Rh_4 on hydroxylated monoclinic HfO2(-111) (2.3 terminal, 2.3 bridging OH per nm²) (most favorable adsorption geometry found, cluster unreacted with the surface) was studied in DFT-PBEsol (remark: the same calculation in r2SCAN+rVV10 missed its lab check; may include a change of the surface itself; rests on an intact structure that is metastable against reacting with the surface), where its binding energy per atom against isolated adatoms (positive if bound) equals 0.84 eV and its energy to detach one atom as an isolated adatom equals 2.34 eV. a cluster of 2 magnesium atoms on a bare (10-10)-oriented wurtzite ZnO substrate (most favorable adsorption geometry found, cluster unreacted with the surface) was studied in DFT-PBEsol (remark: the same calculation in r2SCAN+rVV10 missed its lab check; rests on an intact structure that is metastable against reacting with the surface), where its binding energy per atom against isolated adatoms (positive if bound) equals 0.13 eV, its energy to detach one atom as an isolated adatom equals 0.26 eV, its energy per atom relative to the bulk metal equals -0.39 eV and its binding energy per atom against free atoms (positive if bound) equals 2.11 eV.